Simulation summary

Task: estimate the HISS result for MnPdS2 (R-3m, No. 166).
Answer: maximum atom-resolved spin moment 3.421 μ_B

Task: estimate the r2SCAN+SOC result for the (1 0 0) surface plane of Al3Pt2Sr2 (C2/m, No. 12) (4.9 Å thick layer) (remark: doubtful).
Answer: mean density of states in a window of roughly ±0.2 eV centred on EF 0.550 states/eV per atom